DFT results

- the gas-phase dissociative ionization e⁻ + IrOBr3 → IrBr3⁺ + O + 2 e⁻: ωB97M-V//ωB97X-D3(BJ) (remark: not checked against measurements; a ground state's spin is unsure) 0 K thermochemical limit for the reaction 13.08 eV
- amorphous indium gallium zinc oxide with an atomic ratio of In:Ga:Zn = 2:1:1, O atom (neighbours Ga at 2.03 Å (which has 5 O), In at 2.03 Å (4 O), In at 2.14 Å (5 O), In at 2.39 Å (7 O); 2.75 Å from the defect) at an O vacancy (charge +2; the missing O was bonded to 3 In and 1 Zn; nearest metals In at 2.4 Å, Zn at 2.5 Å, In at 2.6 Å, In at 2.6 Å and In at 3.4 Å): HSE06 ΔSCF on r2SCAN geometries (remark: not checked against measurements; a learned potential made the glass; without the cell's charged background, about 0.2 eV higher per unit of positive charge) EB(O 1s) − ⟨EB(O 1s, defect-free film)⟩ 0.43 eV